Simulation summary

We ran HSE on an aluminum vacancy in sapphire (aluminum(III) oxide) (charge -1, spin 1, about C1 symmetry) and found that its net spin on all the Al atoms is -0.03 electrons and its net spin on all the O atoms is 2.03 electrons. When a pair made of a substitutional aluminum impurity and an interstitial chromium atom in c-elemental silicon (charge 0, spin 5/2, about C3v symmetry) is calculated with PBEsol on HSE06 geometries, the net spin on all the Al atoms is 0.11 electrons, the net spin on all the Cr atoms is 3.25 electrons and the net spin on all the Si atoms is 1.64 electrons. We ran PBEsol on HSE06 geometries on a pair made of a boron substitutional on aluminum and an aluminum vacancy in wurtzite aluminium nitride [P6_3mc, hexagonal] (charge -2, spin 1/2, about C1 symmetry) and found that its net spin on all the Al atoms is 0.03 electrons, its net spin on all the B atoms is -0.01 electrons and its net spin on all the N atoms is 0.98 electrons. When a pair made of an aluminum substitutional on silicon and an arsenic substitutional on silicon in low quartz (silicon(IV) oxide) (charge +1, spin 1/2, about C1 symmetry) is calculated with r²SCAN on HSE06 geometries (remark: HSE06, which gave the structure, may spread the hole too far), the net spin on all the Al atoms is -0.01 electrons, the net spin on all the As atoms is 0.00 electrons, the net spin on all the O atoms is 1.03 electrons and the net spin on all the Si atoms is -0.02 electrons.